First-principles data

- Cd2AlO4 (space group I4/mmm): DFT-r2SCAN calculated density 6.685 g/cm³, ⟨dNN⟩ 1.960 angstrom, unit cell dimension a 3.659 angstrom, c-axis length 11.72 angstrom, mean Cd-site bond distance (CN = 9) 2.518 angstrom
- Ni₂CrS₄ (space group No. 121): TM (remark: doubtful: it includes the strain energy of another functional's geometry) formation energy per atom -0.45 eV/atom
- BaSrIn₄O₈ (space group No. 162): DFT-r2SCAN (remark: doubtful) hole eff. mass (directional harmonic avg.) 3.202 m₀
- Pb₃CdS₂Se₂ (space group No. 166): DFT-r2SCAN hole eff. mass (directional harmonic avg.) 0.338 m₀
- Fe₆GaAl₅ (space group No. 65), ferromagnetically ordered: BEEF-vdW formation energy per atom -0.28 eV/atom
- Na₅H₄F (space group No. 166), (0001) plane strained biaxially by +1%: vdW-DF hole eff. mass (directional harmonic avg.) 2.529 m₀, strain energy per atom 0.569 meV per atom, average in-plane stress (tensile positive) 0.626 GPa
- Fe3Zn (space group R-3m): DFT (LDA) (remark: doubtful) formation energy per atom 0.03 eV/atom
- La₃CuZrS₇ (space group No. 173), (101̄0) plane strained biaxially by +2.4%: DFT-PBEsol calculated Eg^dir 1.828 eV